Calculated properties

Compound & Case & Method & Remark & Result \\
\hline
initially bare NiAl(110), after adsorbing 13.0 O per nm² & 0.92 nm² cell & rev-vdW-DF2//r2SCAN+rVV10 & a rebuilt layer, which a real surface needn't reach; r2SCAN+rVV10 missed its lab check on level shifts; r2SCAN+rVV10's magnetism here may be an artefact & work function (WF) 5.46 eV; ΔΦ relative to the unmodified surface 0.58 eV \\
adsorbed layer of CHC on Al-terminated Al₃Ta(110) & surface cell area 1.4 nm² & rev-vdW-DF2 & the surface itself rearranges; lies above a mixture of thinner and denser layers in rev-vdW-DF2 & surface work function at 5.7 adsorbates/nm² 3.39 eV \\